Calculated properties

When the (100) surface of MgY2Cu2 in P4/mbm (11.4 Å film) is calculated with r²SCAN+SOC, the work function Φ is 3.17 eV.
We ran r²SCAN on rhombohedral Ca2BaAs2O8 in R-3, rhombohedral and found that its length of lattice vector a is 5.544 Å and its unit-cell edge length c is 19.91 Å.
We ran SCAN+rVV10 on Cu substituting for Mg in Mg2Cd3S4Te in I-4m2 (25% Cu) and found that its net μ_spin per cell is 1.001 μ_B and its maximum site-projected spin moment is 0.365 μ_B.
We ran vdW-DF3-opt2 on a tetragonal Ga2PdRhLa(100) slab in P4/nmm, tetragonal (4.3 Å film) and found that its mean density of states in a window of roughly ±0.2 eV centred on EF is 0.467 states/eV per atom.
We ran HSE06 on orthorhombic RuBC in Amm2, orthorhombic and found that its mean density of states in a window of roughly ±0.4 eV centred on EF is 0.482 states/eV per atom, its VRH shear modulus G is 170.1 GPa, its Hill Young's modulus EH is 432.8 GPa, its Poisson's ratio (Voigt–Reuss–Hill average) is 0.272, its longitudinal acoustic velocity (polycrystalline average) is 8.382 km s⁻¹ and its transverse wave speed cT in a polycrystalline solid is 4.689 km s⁻¹.
When Lu replacing Y (12-fold site) in hexagonal Y8Te in P-62m, hexagonal (1 in 24) is calculated with HSE06, the mean density of states in a window of roughly ±0.4 eV centred on EF is 0.837 states/eV per atom.
When rhombohedral BeCs4P2 in R-3m, rhombohedral is calculated with vdW-DF3-opt1, the cell volume per atom is 38.3 Å³ per atom.
When cubic ferrous fluoride (FeF2) in Pa-3, cubic is calculated with PBEsol, the calculated largest spacing between adjacent energy levels near the Fermi level is 1.060 eV and the calculated occupied-unoccupied gap is 0.000 eV.
We ran PBEsol on the (100) surface of La3Zn2Ga in Cmmm (7.8 Å film) (remark: doubtful) and found that its mean density of states in a window of roughly ±0.2 eV centred on EF is 0.788 states/eV per atom.
We ran HSE06 on a tetragonal AuCuRb2Cl2Br4(100) slab in I4/mmm, tetragonal (7.4 Å film) (remark: doubtful: it includes the strain energy of another functional's geometry) and found that its E_surf is 0.09 J m-2.
When Ca2SnBi4 in I4/mmm is calculated with HSE06, the mean density of states in a window of roughly ±0.4 eV centred on EF is 0.402 states/eV per atom.
We ran SevenNet-l3i5 (machine-learned potential) on Rb replacing Ba in NiAs-type barium monoxide in P63/mmc, hexagonal (1 in 18) and found that its ΔE_sub is 2.78 eV.